DFT results

According to r²SCAN, a freestanding [100]-oriented nanowire, 0.96 nm in diameter, of cubic TiN (titanium nitride) [Fm-3m] (32 atoms/cell, cell formula Ti16N16, 300 K, I ∥ wire axis, site-projected within atomic spheres) (remark: magnetic here, unlike the bulk, perhaps spuriously; its moments gain little, and may vanish with more k-points) has a ballistic conductance fraction at undercoordinated sites of 70.0 %.